Calculated properties

amorphous ZrO2, reaction Zr-O + NH3 → Zr-NH2 + H-O of one molecule with one Zr-O bond, lowest found in a search over such bonds; rev-vdW-DF2 on r²SCAN+rVV10 geometries (remark: barely checked against measurements; a learned potential made the glass; probably about 0.2 eV too low, to judge by coupled cluster on molecules; the search is unsure in glasses with a metal; the molecule may have easier ways to react; the attacked bond doesn't fully break); TS energy (relative to the isolated molecule and bare glass) 0.37 eV
NH2/NH-terminated amorphous Si3N4 (4.3 NH2/nm², 4.3 NH/nm²), reaction [C4H7O2]* + Mo(CO)6 → [C4H7O2]Mo(CO)5* + CO at a full inhibitor layer of butanoic acid (bound by nPrCOOH + NH2* → C4H7O2* + NH3; 4.3 per nm²), less one molecule per cell,, 1.16 nm² cell; HSE06-D3(BJ)//r²SCAN+rVV10 (remark: not checked against measurements; its edge-sharing tetrahedra may be unusually reactive; one patch of a glass that a learned potential made; the slab has a lower form); saddle-point energy relative to the isolated reactants 0.79 eV; barrier height measured from the adsorbed state 1.45 eV; ΔE_rxn (separated reactants → adsorbed products) 0.47 eV; E(separated products) − E(separated reactants) 0.53 eV
amorphous SiO2 with 4.1×10¹⁴ OH/cm², reaction [C4H10O3P]* + Mo(cht)(CO)3 → [C4H10O3P]Mo(cht)(CO)2* + CO (Mo(cht)(CO)3 = tricarbonyl(cycloheptatriene)molybdenum) at a full inhibitor layer of butylphosphonic acid (bound by BuPO3H2 + OH* → PC4H10O3* + H2O; 3.4 per nm²), less one molecule per cell,, 1.45 nm² cell; rev-vdW-DF2//r²SCAN+rVV10 (remark: not checked against measurements; an unconfirmed saddle; one patch of a glass that a learned potential made; the slab has a lower form); saddle-point energy relative to the isolated reactants 0.70 eV; barrier height measured from the adsorbed state 1.28 eV
bare Cu(111), reaction [C6H6N]* + Hf(MeCp)2Me(OMe) → Me* + [C6H6N]Hf(MeCp)2(OMe) (Hf(MeCp)2Me(OMe) = methoxo(methyl)bis(methylcyclopentadienyl)hafnium) at a full inhibitor layer of aniline (bound by aniline → C6H6N* + ½ H2; 5.4 per nm²), less one molecule per cell,, 1.48 nm² cell; rev-vdW-DF2//r²SCAN+rVV10 (remark: not checked against measurements; a higher saddle may lie on the way; a surface atom is drawn up, over an unknown barrier; an inhibitor lifts off the surface, over an unknown barrier; from a constrained structure, not a true saddle); saddle-point energy relative to the isolated reactants 1.07 eV; barrier height measured from the adsorbed state 1.62 eV
amorphous HfO2 with 6.7×10¹⁴ OH/cm², reaction O-[C5H13O2Si]* + Hf(NMe2)4 → O-Hf(NMe2)3* + [C5H13O2Si]NMe2* (Hf(NMe2)4 = tetrakis(dimethylamido)hafnium) at a full inhibitor layer of trimethoxy(propyl)silane (bound by Si(nPr)(OMe)3 + H* → SiC5H13O2* + CH4O; 2.5 per nm²), less one molecule per cell,, 1.19 nm² cell; rev-vdW-DF2//r²SCAN+rVV10 (remark: not checked against measurements; from a constrained structure, not a true saddle; one patch of a glass that a learned potential made; the true top may be higher); saddle-point energy relative to the isolated reactants 0.69 eV; barrier height measured from the adsorbed state 1.48 eV
bare Mo(110) surface, reaction Mo(C6H6)2 → C12H11Mo* + H* (by C-H scission) at a full inhibitor layer of acetic acid (bound by AcOH → C2H3O* + O* + ½ H2; 3.9 per nm²), 1.54 nm² cell; optB88-vdW//r²SCAN+rVV10 (remark: not checked against measurements; a structure isn't fully relaxed; the top may be a constrained point on the way into the layer); saddle-point energy relative to the isolated reactants 1.24 eV; E_TS(inhibited) − E_TS(uninhibited), each at its best site 3.87 eV
amorphous InGaZnO4 with 6.9×10¹⁴ OH/cm², reaction MoO2Cl2 → MoO2Cl* + Cl* at a full inhibitor layer of butanethiol (bound by BuSH + OH* → C4H9S* + H2O; 5.2 per nm²), 1.16 nm² cell; rev-vdW-DF2//r²SCAN+rVV10 (remark: not checked against measurements; an unconfirmed saddle; one patch of a glass that a learned potential made; the slab has a lower form); saddle-point energy relative to the isolated reactants 0.44 eV; barrier height measured from the adsorbed state 0.80 eV
Cu2O(100) with 5.6 bridging OH/nm² (model of native copper oxide), reaction [C5H7O2]* + HfCl4 → Cl* + [C5H7O2]HfCl3* at a full inhibitor layer of acetylacetone (enol) (bound by Hacac + OH* → C5H7O2* + H2O; 2.8 per nm²), 1.43 nm² cell; HSE06-D3(BJ)//r²SCAN+rVV10 (remark: not checked against measurements; from a constrained structure, not a true saddle); saddle-point energy relative to the isolated reactants 0.01 eV; barrier height measured from the adsorbed state 0.45 eV
Si46N32C26H28 model of a-SiCN:H at 21 at% H, reaction Si-N + H2O → Si-OH + H-N of one molecule with one Si-N bond, lowest found in a search over such bonds; PBE0-D3(BJ) on r²SCAN+rVV10 geometries (remark: barely checked against measurements; the glass is a bond-switching model; this glass's gap and easiest reactions may be those of defects; probably about 0.2 eV too low, to judge by coupled cluster on molecules); TS energy (relative to the isolated molecule and bare glass) 0.00 eV
bare TiN(100), reaction Ru(tmm)(CO)3 → Ru(tmm)(CO)2* + CO* (Ru(tmm)(CO)3 = tricarbonyl(trimethylenemethane)ruthenium) at a full inhibitor layer of butanal (bound by butanal → C4H7O* + ½ H2; 5.6 per nm²), 1.78 nm² cell; rev-vdW-DF2//r²SCAN+rVV10 (remark: not checked against measurements; a higher saddle may lie on the way; from a constrained structure, not a true saddle; the inhibitors move aside, over an unknown barrier); saddle-point energy relative to the isolated reactants 2.27 eV; E_TS(inhibited) − E_TS(uninhibited), each at its best site 2.57 eV
bare W(110), reaction MoOCl4 → MoOCl3* + Cl* at a full inhibitor layer of aniline (bound by aniline → C6H6N* + ½ H2; 2.0 per nm²), less one molecule per cell,, 1.48 nm² cell; optB88-vdW//r²SCAN+rVV10 (remark: not checked against measurements); saddle-point energy relative to the isolated reactants -6.03 eV; barrier height measured from the adsorbed state 0.15 eV; ΔE_rxn (separated reactants → adsorbed products) -6.58 eV
amorphous Al2O3 with 7.2×10¹⁴ OH/cm², reaction MoCl5 → MoCl4* + Cl* at a full inhibitor layer of butylsilane (bound by SiH3(nBu) + H* → SiC4H11* + H2; 2.7 per nm²), less one molecule per cell,, 1.11 nm² cell; rev-vdW-DF2//r²SCAN+rVV10 (remark: not checked against measurements; from a constrained structure, not a true saddle; one patch of a glass that a learned potential made; the constraint may raise the top; the slab has a lower form); saddle-point energy relative to the isolated reactants -0.80 eV; barrier height measured from the adsorbed state 0.34 eV; E_TS(inhibited) − E_TS(uninhibited), each at its best site 0.61 eV
amorphous Ta2O5 with 4.7×10¹⁴ OH/cm², reaction Ru(acac)2(CO)2 → Ru(acac)(CO)2* + acac* (Ru(acac)2(CO)2 = bis(acetylacetonato)dicarbonylruthenium), 1.27 nm² cell; r²SCAN+rVV10 (remark: this method missed its lab check on barriers; from a constrained structure, not a true saddle; one patch of a glass that a learned potential made; the slab has a lower form); saddle-point energy relative to the isolated reactants 0.40 eV
bare Ru(0001) surface, reaction Ru(tmm)(CO)3 → C7H5O3Ru* + H* (by C-H scission; Ru(tmm)(CO)3 = tricarbonyl(trimethylenemethane)ruthenium) at a full inhibitor layer of 3-hexyne (bound by hexyne → C6H9* + ½ H2; 3.2 per nm²), 1.57 nm² cell; r²SCAN+rVV10 (remark: not checked against measurements; the inhibitors move aside, over an unknown barrier); saddle-point energy relative to the isolated reactants 1.45 eV; barrier height measured from the adsorbed state 1.91 eV; E_TS(inhibited) − E_TS(uninhibited), each at its best site 5.08 eV; ΔE_rxn (separated reactants → adsorbed products) 0.57 eV
FSG (SiOF) with 7 at.% F (modeled as Si36F8O68), reaction Si-F + H2 → Si-H + HF of one molecule with one Si-F bond, at one 1.58 Å bond picked for a low product, with the attacked Si bonded to 1 F and 3 O, and the leaving F to 1 Si; PBE0-D3(BJ) on r²SCAN+rVV10 geometries (remark: barely checked against measurements; the glass is a bond-switching model; probably about 0.2 eV too low, to judge by coupled cluster on molecules); TS energy (relative to the isolated molecule and bare glass) 2.80 eV; E_a (from the molecule's lowest state next to the bond) 2.75 eV
clean Si(001)-(2×1) with one P atom in the nearest equivalent top-layer site not bonded to the reaction site, reaction PH3(g) → PH2* + H* (dissociative adsorption) at the two atoms of one dimer (bare Si and bare Si), 2.36 nm² cell; HSE06-D3(BJ)//r²SCAN+rVV10 (remark: r2SCAN+rVV10 missed its lab check on barriers); energy of the transition state above the separated reactants -0.61 eV; reverse activation energy 1.87 eV
OH-covered wurtzite CoO(0001) (5.7 bridging OH/nm²) as a model for the native oxide on Co, reaction [C5H7O2]* + MoCl5 → Cl* + [C5H7O2]MoCl4* at a full inhibitor layer of acetylacetone (enol) (bound by Hacac + OH* → C5H7O2* + H2O; 2.8 per nm²), 1.40 nm² cell; rev-vdW-DF2//r²SCAN+rVV10 (remark: not checked against measurements; from a constrained structure, not a true saddle; its electronic state is in doubt; this method nearly closes the oxide's gap); saddle-point energy relative to the isolated reactants -0.52 eV; barrier height measured from the adsorbed state 2.52 eV
silicon (100) surface, 2×1 dimer reconstruction, with one hydrogen atom on each dimer atom, reaction Si-H* + HfCl4 → Si-Cl* + HfHCl3 at a full inhibitor layer of butylphosphonic acid (bound by BuPO3H2 + H* → PC4H10O3* + H2; 5.1 per nm²), less one molecule per cell,, 1.18 nm² cell; ωB97M-V//r²SCAN+rVV10 (remark: not checked against measurements); saddle-point energy relative to the isolated reactants 0.38 eV; barrier height measured from the adsorbed state 1.80 eV; E_TS(inhibited) − E_TS(uninhibited), each at its best site -0.31 eV; ΔE_rxn (separated reactants → adsorbed products) -0.02 eV; E(separated products) − E(separated reactants) 1.11 eV
amorphous HfSiO4, reaction Hf-O + H2O → Hf-OH + H-O of one molecule with one Hf-O bond, at one 1.98 Å bond picked as typical, with the attacked Hf bonded to 6 O, and the leaving O to 1 Si and 1 Hf at an angle of 134° to the bond; r²SCAN+rVV10 (remark: barely checked against measurements; a learned potential made the glass; other bonds change too; probably about 0.2 eV too low, to judge by coupled cluster on molecules; the search is unsure in glasses with a metal; the attacked bond doesn't fully break); TS energy (relative to the isolated molecule and bare glass) 0.41 eV